Computed values

α-cristobalite SiO2(101) surface with 4.9 single silanol groups/nm², reaction O-Hf(OiPr)3* → O-Hf(OH)(OiPr)2* + MeCH=CH2 (alkene elimination; following O-H* + Hf(OiPr)4 → O-Hf(OiPr)3* + iPrOH; the grafted Hf is bonded to one O and one OH of the surface), 1.63 nm² cell
functional: transition-state theory on r²SCAN+rVV10
remark: not checked against measurements
log₁₀ k at 100 °C (barrier crossing, k in s⁻¹): -7.5
log₁₀ k at 200 °C (barrier crossing, k in s⁻¹): -3.2
log₁₀ k at 300 °C (barrier crossing, k in s⁻¹): -0.4
log₁₀ k at 400 °C (barrier crossing, k in s⁻¹): 1.5